Simulation summary

| formula | case | method | remark | result |
|---|---|---|---|---|
| the reaction Ir(Me-amd)(CO)2* → Ir(CH3NC(CH3)NCH2)(CO)2* + H* on Ir(111) precovered with 5.6 CO per nm² | 1.61 nm² cell, Me-amd: N,N'-dimethylacetamidinate | rev-vdW-DF2 | this method missed its lab check on clean surfaces' barriers | Ea from the adsorbed reactant 0.88 eV |
| transfer of one hydrogen atom from H₂O* to the surface, leaving OH*, on Ru(0001) initially covered with 1.9 Cp rings/nm² | lateral cell area: 1.59 nm² | optB88-vdW//rev-vdW-DF2 | the same calculation in rev-vdW-DF2 missed its lab check on clean surfaces' barriers | Ea from the adsorbed reactant 0.66 eV; ETS − E(separately adsorbed products) 1.18 eV |